First-principles data

When PtTe4 in C2/m is calculated with r2SCAN+rVV10, the bulk modulus is 69 GPa.

When NaSrBr3 in R3c is calculated with r2SCAN, the bulk modulus is 19 GPa.

When MgZnBr4 in P2/m is calculated with r2SCAN, the bulk modulus is 15 GPa.

We ran r2SCAN on Lu4Sc9Si2S11 in P-1 and found that its bulk modulus is 97 GPa.